First-principles data

Calculations on an added Sn atom (bonded to 6 O at 1.92 to 2.28 Å; 2.3 Å into the amorphous InGa3Zn2O8 from the interface) at Sn on Ga's site with added H (charge +2; 2.3 Å into the amorphous InGa3Zn2O8 from the interface) in a stack of HfO2 on InGa3Zn2O8 (both amorphous) with hybrid DFT (HSE06) (remark: one small model of the interface; includes a wider rearrangement of the stack; atoms move off their sites) yield an IAO partial charge on Sn in the ground state of 1.75 e.